Q: What does DD-RSH-CAM give for CsHS [P21/m]?
A: The calculated minimum vertical band gap is 6.021 eV.

Task: estimate the DFT (LDA) result for scheelite-type CaMoO4 [I41/a] (+3% biaxial strain in the (110) plane).
Answer: strain energy per atom 9.515 meV atom⁻¹ and average in-plane stress (tensile positive) 4.131 GPa

Q: What does DFT-PBEsol give for Hf2ZrWN4 [P3m1]?
A: The volume is 11.1 Å³/atom.

Task: estimate the DFT (r2SCAN) result for MoCu2Au2 [P-3m1] (on the lattice of MoPd2Au2) (remark: without LO-TO splitting).
Answer: maximum zone-center phonon frequency (no LO-TO splitting) 215 cm^-1